Calculated properties

Compound  Space group  Method  Remark  Result
FeCoPd2  I4/mmm  r2SCAN  -  maximum on-site magnetic moment 3.36 μB; μ_0M 1.28 T; absolute DOS spin polarization at E_F 43 %; E(lowest non-FM order) − E(FM) 74 meV per magnetic atom
Ba₂Mo₅NO₈  P4/mmm  r2SCAN  -  maximum on-site magnetic moment 0.94 μB; μ_0M 0.00 T; absolute DOS spin polarization at E_F 0.0 %; E(lowest non-FM order) − E(FM) -26.4 meV per magnetic atom
EuTeS3  R3c  r2SCAN+rVV10  the magnetic order is undecided  maximum on-site magnetic moment 6.77 μB; μ_0M 0.59 T; E(lowest non-FM order) − E(FM) 1 meV per magnetic atom
BrFPd  Pmmn  r2SCAN+rVV10  -  maximum on-site magnetic moment 1.16 μB; μ_0M 0.00 T; E(lowest non-FM order) − E(FM) -63 meV per magnetic atom